DFT results

formula; space group; system; functional; remark; result
CrIr3; Pm-3m, #221; ε_[111] = -0.75%, uniaxial; TPSS; -; "density of states within about 0.2 eV of the Fermi energy 0.702 states/eV per atom; ⟨vF⟩ 5.796 10⁵ m/s; spin polarization around the Fermi energy 42.08 %; largest local spin magnetic moment μ_spin 1.809 μ_B; E_strain 1.650 meV atom⁻¹; uniaxial tensile stress (negative in compression) -5.087 GPa"
Zn3FeS4; I-42m, #121; -; r²SCAN; -; "density of states within about 0.2 eV of the Fermi energy 0.556 states/eV per atom; spin polarization around the Fermi energy -100 %; largest local spin magnetic moment μ_spin 3.423 μ_B"
SnMnCrO6; P312; -; SCAN+rVV10; -; "density of states within about 0.2 eV of the Fermi energy 0.331 states/eV per atom; spin polarization around the Fermi energy 100 %; largest local spin magnetic moment μ_spin 2.711 μ_B"
YMn2Ga2; I4/mmm, #139; -; LDA; not the ground state; "density of states within about 0.2 eV of the Fermi energy 0.872 states/eV per atom; spin polarization around the Fermi energy -2.78 %; largest local spin magnetic moment μ_spin 2.031 μ_B; magnetocrystalline anisotropy per atom (positive favours an easy axis over an easy plane) 0.141 meV atom⁻¹; magnetocrystalline anisotropy energy density (positive for an easy axis) 1.426 MJ/m³; orbital magnetic moment μL of the most magnetic species 0.027 μ_B"
Co2AgCu2; I4mm, #107; -; LDA; -; "density of states within about 0.2 eV of the Fermi energy 0.664 states/eV per atom; spin polarization around the Fermi energy -43.30 %; largest local spin magnetic moment μ_spin 1.506 μ_B"
samarium oxide fluoride (SmOF); P4/nmm, #129; -; PBEsol+SOC; -; "density of states within about 0.2 eV of the Fermi energy 2.523 states/eV per atom; largest local spin magnetic moment μ_spin 4.957 μ_B; largest magnitude of the atomic orbital moment μL 2.018 μ_B"
FeRhAl2; P4/mmm, #123; in the FeCoAl2 lattice; LDA; -; "density of states within about 0.2 eV of the Fermi energy 0.678 states/eV per atom; ⟨vF⟩ 3.282 10⁵ m/s; spin polarization around the Fermi energy -27.16 %; largest local spin magnetic moment μ_spin 0.239 μ_B"
Ba2PdNiSb2; P-6m2, #187; +2.4% (0001) biaxial strain, out-of-plane dimension fixed; HSE06; doubtful: the run may have ended in a false, metastable or unconverged electronic or spin state; "density of states within about 0.2 eV of the Fermi energy 0.552 states/eV per atom; spin polarization around the Fermi energy -40.97 %; largest local spin magnetic moment μ_spin 0.291 μ_B; E_strain 14.71 meV atom⁻¹"